Simulation summary

vdW-DF-cx predicts that AlGaSSe₂ (Imm2, No. 44) (remark: doubtful: it includes the strain energy of another functional's geometry) has an E − E(Pmm2 ordering) of 0.480 meV per atom.

Stillinger-Weber (force field) gives Zn3HgSe4 (Fmm2) (Aem2 order) an E − E(Pmm2 ordering) of -1.247 meV per atom.

r2SCAN meta-GGA predicts that InAl₃As₄ (Amm2, No. 38) has an E − E(Pmm2 ordering) of 8.446 meV per atom.

HSE06 hybrid DFT gives MoSi₃C₄ (Pmm2, No. 25) (Pm atomic arrangement) (remark: doubtful: it includes the strain energy of another functional's geometry) an E − E(Pmm2 ordering) of 0.008 meV per atom.